Calculated properties

Ba2NiPtO6 (space group P-3m1) | r2SCAN+U | volume per atom: 14 Å³/atom
NaMoAs (space group R-3) | HSE06 hybrid DFT | theoretical E$_{g}$: 0.0 eV